Simulation summary

La$_{2}$CrO$_{6}$ (C2/c, monoclinic), F$_\text{O}$ defect (site 3 of 3), 1 out of 24 / PBEsol / calculated gap between filled and empty levels: 0.000 eV
In$_{3}$GaAl$_{4}$N$_{8}$ (P3m1, trigonal), neutral Ga$_\text{i}$ defect, 48-atom simulation cell / r2SCAN / calculated gap between filled and empty levels: 0.000 eV
Pb2CdTe3 (P-3m1), neutral Cd vacancy, 24-atom cell / PBEsol / calculated gap between filled and empty levels: 0.000 eV
InN (F-43m), Ag substituting for In, 1 in 16 / BLYP / calculated gap between filled and empty levels: 0.000 eV
Mg3Cd3S2Se4 (P3m1), Sb substituting for Cd (next to 3 S and 1 Se), 1 in 12 / DD-r2SCANH / calculated gap between filled and empty levels: 1.698 eV / net spin moment of the cell: 1 μB / largest spin moment on one atom: 0.384 μB
Sn$_{5}$Ge$_{5}$Si$_{6}$ (Cm, monoclinic) / HSE06 / calculated gap between filled and empty levels: 0.100 eV
LiSrCrF$_{6}$ (P312, trigonal), neutral Sr$_\text{i}$ defect, 27-atom simulation cell / HSE06 / calculated gap between filled and empty levels: 3.111 eV / net spin moment of the cell: 11 μB / largest spin moment on one atom: 3.731 μB
In$_{5}$Ga$_{3}$P$_{6}$As$_{2}$ (Pm, monoclinic) / PBEsol / calculated gap between filled and empty levels: 0.188 eV / calculated widest gap near the Fermi level: 0.238 eV
Cd$_{3}$HgSe$_{3}$Te (P3m1, trigonal), Sb$_\text{Cd}$ defect (site 1 of 3), 16.7% Sb doping / r2SCAN+rVV10 / calculated gap between filled and empty levels: 0.000 eV
HfCoP (Pnma), neutral Hf-on-Co antisite, 24-atom cell / rev-vdW-DF2 / calculated gap between filled and empty levels: 0.000 eV
SrPdPt2O6 (Cmmm), Bi substituting for Pd, 1 in 4 / r2SCAN+rVV10 (remark: doubtful: a missing or small moment may come from starting with too little spin, or none) / calculated gap between filled and empty levels: 0.000 eV
Cs$_{2}$NaIrCl$_{6}$ (P$\bar{3}$m1, trigonal), Se$_\text{Cl}$ defect, 1 out of 18 / HISS / calculated gap between filled and empty levels: 1.966 eV / net spin moment of the cell: 1 μB / largest spin moment on one atom: 0.487 μB
Mo3Re2S7Te3 (Cm), neutral S on the Re site (site 1 of 2), 30-atom host supercell / HSE06 / calculated gap between filled and empty levels: 0.000 eV
Ge$_{8}$S$_{3}$Te$_{5}$ (Pm, monoclinic), neutral Ge$_\text{Te}$ defect (site 1 of 5), 32-atom simulation cell / HSE06 / calculated gap between filled and empty levels: 0.000 eV
reidite (ZrSiO4) (I41/a), C substituting for O, 1 in 16 / AM05 / calculated gap between filled and empty levels: 0.378 eV
InAl$_{7}$N$_{8}$ (Cm, monoclinic), neutral N$_\text{i}$ defect, 32-atom simulation cell / HSE06 / calculated gap between filled and empty levels: 2.004 eV / net spin moment of the cell: 1 μB / largest spin moment on one atom: 0.401 μB
NaAgIn$_{2}$Te$_{4}$ (I$\bar{4}$2m, tetragonal), Ge$_\text{In}$ defect, 1 out of 8 / r2SCAN / calculated gap between filled and empty levels: 0.000 eV
Cd$_{3}$SSe$_{2}$ (Cc, monoclinic), As$_\text{S}$ defect, 1 out of 6 / DD-PBE0 / calculated gap between filled and empty levels: 0.552 eV / net spin moment of the cell: 1 μB / largest spin moment on one atom: 0.353 μB
In$_{2}$Ga$_{8}$P$_{5}$Sb$_{5}$ (Cm, monoclinic) / r2SCAN / calculated gap between filled and empty levels: 0.000 eV
YSc$_{6}$GaN$_{8}$ (Pmm2, orthorhombic), neutral Y$_\text{Sc}$ defect (site 5 of 6), 32-atom simulation cell / PBEsol (remark: doubtful: the cells may differ in a second way, such as a distortion that only some of them made, so their differences needn't come from the stated change) / calculated gap between filled and empty levels: 0.125 eV
In2AsSb (P1) / MN12-SX / calculated gap between filled and empty levels: 0.132 eV
Bi$_{8}$Te$_{3}$ (C2/m, monoclinic), In$_\text{Bi}$ defect (site 4 of 4), 1 out of 24 / rVV10 / calculated gap between filled and empty levels: 0.000 eV
Ga5Al3As4Sb4 (Cm) / optB86b-vdW / calculated gap between filled and empty levels: 0.020 eV
Ga2SbBi (P-4m2), neutral Bi vacancy, 32-atom cell / SOGGA / calculated gap between filled and empty levels: 0.000 eV
Sn$_{4}$Si$_{4}$CGe$_{7}$ (P1, triclinic), In$_\text{Si}$ defect (site 4 of 4), 1 out of 8 / HSE06 / calculated gap between filled and empty levels: 0.000 eV
In$_{2}$Al$_{5}$P$_{3}$Sb$_{4}$ (Cm, monoclinic), neutral Al$_\text{P}$ defect (next to 1 Al and 3 In), 42-atom simulation cell / r2SCAN (remark: doubtful: the moment doesn't fit the electron count, so bands are partly filled on this k-mesh) / calculated gap between filled and empty levels: 0.000 eV
W$_{4}$Se$_{5}$Te$_{3}$ (P3m1, trigonal), P$_\text{Se}$ defect (site 3 of 5), 20% P doping / MS2 / calculated gap between filled and empty levels: 0.000 eV
modified spinel zinc silicate, As$_\text{O}$ defect (site 1 of 4), 1 out of 16 / PBEsol / calculated gap between filled and empty levels: 0.000 eV
NaNiO$_{6}$I (P312, trigonal), neutral I$_\text{i}$ defect, 27-atom simulation cell / PBEsol / calculated gap between filled and empty levels: 0.000 eV
In$_{7}$NP$_{6}$ (Cm, monoclinic) / LDA / calculated gap between filled and empty levels: 0.000 eV
HfSn$_{3}$S$_{7}$Se (R3m, rhombohedral), neutral Sn$_\text{i}$ defect, 24-atom simulation cell / mBEEF / calculated gap between filled and empty levels: 0.000 eV
In$_{7}$GaP$_{4}$As$_{4}$ (Pmm2, orthorhombic) / BLYP / calculated gap between filled and empty levels: 0.045 eV